Computed values

beta-PbO2, uniaxial strain ∥ [100]: -1.5% by MACE-MPA-0 (machine-learned potential) => energy relative to the unstrained structure 0.582 meV/atom, uniaxial stress (+ tensile, − compressive) -0.834 GPa